{"formula": "4H-silicon carbide", "case": "iron-on-silicon substitution, in its lowest form at each charge", "xc": "DD-r2SCAN", "remark": "not checked against measurements", "lowest principal elastic dipole moment at charge 0 (positive sign: defect expands the lattice) [eV]": 0.0, "median of the three elastic dipole tensor eigenvalues for the defect with charge 0 (positive when the crystal tends to expand) [eV]": 7.4, "highest principal component of the elastic dipole tensor, P_max (charge state 0, positive for expansion of the host) [eV]": 7.5}
{"formula": "m-hafnium oxide", "case": "titanium-on-hafnium substitution complexed with a hydrogen interstitial defect, in its lowest form at each charge", "xc": "DD-r2SCAN", "remark": "the supercell may bias an open shell's anisotropy; not checked against measurements", "lowest principal elastic dipole moment at charge 0 (positive sign: defect expands the lattice) [eV]": -5.1, "median of the three elastic dipole tensor eigenvalues for the defect with charge 0 (positive when the crystal tends to expand) [eV]": -4.4, "highest principal component of the elastic dipole tensor, P_max (charge state 0, positive for expansion of the host) [eV]": 0.6}
{"formula": "alpha-alumina", "case": "copper interstitial defect, in its lowest form at each charge", "xc": "HSE06", "remark": "not checked against measurements", "lowest principal elastic dipole moment at charge +1 and EF = Ev (positive sign: defect expands the lattice) [eV]": 11.1, "intermediate principal component of the defect elastic dipole in charge state +1, Fermi energy at the valence-band maximum, positive for a defect that expands the host [eV]": 11.1, "most positive principal value of the elastic dipole tensor for charge state +1, Fermi level pinned at the VBM (positive for an expansive defect) [eV]": 28.4}
{"formula": "beta-Si3N4", "sg": "P63/m", "case": "Mg on Si's site next to a vacancy of N, in its lowest form at each charge", "xc": "r2SCAN", "remark": "not checked against measurements", "lowest principal elastic dipole moment at charge -1 and EF = Ev (positive sign: defect expands the lattice) [eV]": -1.3, "intermediate principal component of the defect elastic dipole in charge state -1, Fermi energy at the valence-band maximum, positive for a defect that expands the host [eV]": 6.9, "most positive principal value of the elastic dipole tensor for charge state -1, Fermi level pinned at the VBM (positive for an expansive defect) [eV]": 11.5}
{"formula": "gallium nitride (GaN)", "case": "tungsten interstitial defect, in the lowest form on its migration path", "xc": "r2SCAN", "remark": "a rival form or path lies close; the supercell may bias an open shell's anisotropy; not checked against measurements", "lowest principal elastic dipole moment at charge +2 and EF = Ev (positive sign: defect expands the lattice) [eV]": 21.9, "intermediate principal component of the defect elastic dipole in charge state +2, Fermi energy at the valence-band maximum, positive for a defect that expands the host [eV]": 26.6, "most positive principal value of the elastic dipole tensor for charge state +2, Fermi level pinned at the VBM (positive for an expansive defect) [eV]": 38.1}